Simulation summary

Calculations on the reaction GaCl3 → Ga* + Cl* + Cl* + Cl* (in which further bonds part too) on clean Mo(110) (1.12 nm² slab cell, gas phase at 10 Pa) with transition-state theory on rev-vdW-DF2//r²SCAN+rVV10 (remark: this method missed its lab check on sticking probabilities; a lower, reacted state exists; an upper limit; no saddle was found) yield a log10 of the reaction probability per impingement at T = 250 °C of 0.0.
With transition-state theory with Eckart tunneling on ωB97M-V//ωB97X-D3(BJ), we obtain for the gas-phase reaction CoCp(CO) + Si(OH)(OSiH3)3 → CoH(OSi(OSiH3)3)Cp(CO) (second reactant: a molecular model of a lone silanol; surface modeled: silica) (remark: not checked against measurements; needs a change of spin, so may be far slower) a high-pressure-limit log₁₀(reaction efficiency per collision) on the singlet PES at 100 °C of -20.0, a high-pressure-limit log₁₀(reaction efficiency per collision) on the singlet PES at 200 °C of -17.7, a high-pressure-limit log₁₀(reaction efficiency per collision) on the singlet PES at 300 °C of -16.1 and a high-pressure-limit log₁₀(reaction efficiency per collision) on the singlet PES at 400 °C of -15.0.
Calculations on the reaction [C4H9O3P]H* + Ru(EtCp)(dmpd) → [C4H9O3P]Ru(EtCp)* + Hdmpd (Ru(EtCp)(dmpd) = (2,4-dimethylpentadienyl)(ethylcyclopentadienyl)ruthenium) at a full inhibitor layer of butylphosphonic acid (bound by BuPO3H2 → PC4H10O3* + ½ H2; 5.6 per nm²) on clean (100) surface of TiN (1.78 nm² slab cell, gas phase at 10 Pa) with transition-state theory on optB88-vdW//r²SCAN+rVV10 (remark: not checked against measurements; from a constrained structure, not a true saddle; with estimated vibrations) yield a log10 of the reaction probability per impingement at T = 250 °C of -84.3.
With transition-state theory with Eckart tunneling on ωB97M-V//ωB97X-D3(BJ), we obtain for the gas-phase oxidative addition Pt(CH3)2(cod) + CH4 → PtH(CH3)3(cod) (cod: 1,5-cyclooctadiene) (remark: this method missed its lab check on rates; may be far slower at low pressure) a high-pressure-limit log₁₀(reaction efficiency per collision) at 100 °C of -33.3, a high-pressure-limit log₁₀(reaction efficiency per collision) at 200 °C of -27.2, a high-pressure-limit log₁₀(reaction efficiency per collision) at 300 °C of -23.2 and a high-pressure-limit log₁₀(reaction efficiency per collision) at 400 °C of -20.4.
With transition-state theory with Eckart tunneling on ωB97M-V//ωB97X-D3(BJ), we obtain for the gas-phase ligand exchange Si(CH3)3(N(CH3)2) + BH3 → SiH(CH3)2(N(CH3)2) + BH2CH3 (remark: not checked against measurements) a high-pressure-limit log₁₀(reaction efficiency per collision) at 100 °C of -10.9, a high-pressure-limit log₁₀(reaction efficiency per collision) at 200 °C of -9.8, a high-pressure-limit log₁₀(reaction efficiency per collision) at 300 °C of -9.1 and a high-pressure-limit log₁₀(reaction efficiency per collision) at 400 °C of -8.5.
With transition-state theory with Eckart tunneling on ωB97M-V//ωB97X-D3(BJ), we obtain for the gas-phase abstraction TaI5 + H → TaI4 + HI (remark: not checked against measurements; strong spin-orbit coupling is left out) a high-pressure-limit log₁₀(reaction efficiency per collision) at 100 °C of -2.0, a high-pressure-limit log₁₀(reaction efficiency per collision) at 200 °C of -1.8, a high-pressure-limit log₁₀(reaction efficiency per collision) at 300 °C of -1.7 and a high-pressure-limit log₁₀(reaction efficiency per collision) at 400 °C of -1.6.
With transition-state theory on rev-vdW-DF2//r²SCAN+rVV10, we obtain for the reaction BuSH → SBu* + H* (by S-H scission; BuSH = butanethiol) on bare Ru(10-10) (0.92 nm² cell, gas at 10 Pa) (remark: this method missed its lab check on sticking probabilities; an upper limit; its electronic state is in doubt; no saddle was found; r2SCAN+rVV10's magnetism here may be an artefact) a log10 of the reaction probability per impingement at T = 250 °C of 0.0.
Calculations on the gas-phase reaction HfCpCl3 + Si(OH)(CH3)(OSiH3)2 → Hf(OSi(CH3)(OSiH3)2)Cl3 + CpH (second reactant: a molecular model of a silanol beside a methyl; surface modeled: a low-k organosilicate) with transition-state theory with Eckart tunneling on ωB97M-V//ωB97X-D3(BJ) (remark: not checked against measurements; another of the model's groups binds in the highest saddle, which may lie too low) yield a high-pressure-limit log₁₀(reaction efficiency per collision) at 100 °C of -15.9, a high-pressure-limit log₁₀(reaction efficiency per collision) at 200 °C of -14.5, a high-pressure-limit log₁₀(reaction efficiency per collision) at 300 °C of -13.5 and a high-pressure-limit log₁₀(reaction efficiency per collision) at 400 °C of -12.7.
Calculations on the reaction [C2H6N]* + HfCl4 → Cl* + [C2H6N]HfCl3* at a full inhibitor layer of (dimethylamino)trimethylsilane (bound by SiMe3(NMe2) → SiC3H9* + C2H6N*; 0.8 per nm²) on bare amorphous HfO2 surface (1.19 nm² slab cell, gas phase at 10 Pa) with transition-state theory on optB88-vdW//r²SCAN+rVV10 (remark: not checked against measurements; a higher saddle may lie on the way; an upper limit; one patch of a glass that a learned potential made; with estimated vibrations) yield a log10 of the reaction probability per impingement at T = 250 °C of 0.0.
Calculations on the gas-phase reaction CH3C(O)OH + cyclo[OSiH2OSiH2OSiH2OSiH2] → CH3C(O)OSiH2OSiH2OSiH2OSiH2OH (second reactant: a molecular model of a siloxane ring of four Si; surface modeled: silica) with transition-state theory with Eckart tunneling on ωB97M-V//ωB97X-D3(BJ) (remark: not checked against measurements) yield a high-pressure-limit log₁₀(reaction efficiency per collision) at 100 °C of -13.0, a high-pressure-limit log₁₀(reaction efficiency per collision) at 200 °C of -11.6, a high-pressure-limit log₁₀(reaction efficiency per collision) at 300 °C of -10.7 and a high-pressure-limit log₁₀(reaction efficiency per collision) at 400 °C of -10.0.
With transition-state theory on ωB97M-V//r²SCAN+rVV10, we obtain for the reaction Mo(CO)6 → Mo(CO)5* + CO at a full inhibitor layer of iodoethane (bound by EtI + H* → C2H5* + HI; 4.5 per nm²) on amorphous Al2O3 film surface with an areal OH density of 7.2/nm² (1.11 nm² slab cell, gas phase at 10 Pa) (remark: not checked against measurements; no saddle was found; one patch of a glass that a learned potential made; the products lie above the transition state; the slab has a lower form; with estimated vibrations) a log10 of the reaction probability per impingement at T = 250 °C of -16.1.
Calculations on the reaction O-H* + MoCl5 → O-MoCl4* + HCl at a full inhibitor layer of (dimethylamino)trimethylsilane (bound by SiMe3(NMe2) + H* → SiC3H9* + C2H7N; 2.8 per nm²) on Cu2O(100) with 5.6 bridging OH/nm² (model of native copper oxide) (1.43 nm² slab cell, gas phase at 10 Pa) with transition-state theory on rev-vdW-DF2//r²SCAN+rVV10 (remark: not checked against measurements; an unconfirmed saddle; with estimated vibrations) yield a log10 of the reaction probability per impingement at T = 400 °C of -15.9.
With transition-state theory on ωB97M-V//r²SCAN+rVV10, we obtain for the reaction O-H* + Mo(NtBu)2(NMe2)2 → O-Mo(NtBu)2(NMe2)* + HNMe2 (Mo(NtBu)2(NMe2)2 = bis(tert-butylimido)bis(dimethylamido)molybdenum) on amorphous SiO2 film surface with an areal OH density of 4.1/nm² (1.45 nm² slab cell, gas phase at 10 Pa) (remark: r2SCAN+rVV10 missed its lab check on sticking probabilities; an upper limit; no saddle was found; one patch of a glass that a learned potential made; the slab has a lower form) a log10 of the reaction probability per impingement at T = 250 °C of 0.0.
With transition-state theory with Eckart tunneling on ωB97M-V//ωB97X-D3(BJ), we obtain for the gas-phase silylation Ni(tmeda)Cl2 + Si2H6 → Ni(tmeda)(SiH3)Cl + SiH3Cl (tmeda: tetramethylethylenediamine) (remark: not checked against measurements; needs a change of spin, so may be far slower) a high-pressure-limit log₁₀(reaction efficiency per collision) on the singlet PES at 100 °C of -20.9, a high-pressure-limit log₁₀(reaction efficiency per collision) on the singlet PES at 200 °C of -17.9, a high-pressure-limit log₁₀(reaction efficiency per collision) on the singlet PES at 300 °C of -15.9 and a high-pressure-limit log₁₀(reaction efficiency per collision) on the singlet PES at 400 °C of -14.5.
Calculations on the reaction MoOCl4 → MoOCl2* + Cl* + Cl* (in which further bonds part too) on clean (001) surface of C54-type TiSi2 (1.57 nm² slab cell, gas phase at 10 Pa) with transition-state theory on optB88-vdW//r²SCAN+rVV10 (remark: r2SCAN+rVV10 missed its lab check on sticking probabilities; a lower, reacted state exists; an upper limit; no saddle was found; other bonds change too; the slab has a lower form) yield a log10 of the reaction probability per impingement at T = 250 °C of 0.0.
Calculations on the gas-phase reaction Hf(CH3)2Cp2 + SiF(OSiH3)3 → Hf(CH3)Cp2F + Si(CH3)(OSiH3)3 (second reactant: a molecular model of a fluoride; surface modeled: silica) with transition-state theory with Eckart tunneling on ωB97M-V//ωB97X-D3(BJ) (remark: not checked against measurements) yield a high-pressure-limit log₁₀(reaction efficiency per collision) at 100 °C of -18.8, a high-pressure-limit log₁₀(reaction efficiency per collision) at 200 °C of -16.5, a high-pressure-limit log₁₀(reaction efficiency per collision) at 300 °C of -15.0 and a high-pressure-limit log₁₀(reaction efficiency per collision) at 400 °C of -13.9.